{"compound": "Hf2TiNbO8", "space_group": "P2/m", "method": "GGA-PBE", "formation enthalpy [eV atom⁻¹]": -3.1}
{"compound": "O₄TaV", "space_group": "Cmmm", "method": "GGA-PBEsol", "formation enthalpy [eV atom⁻¹]": -2.7}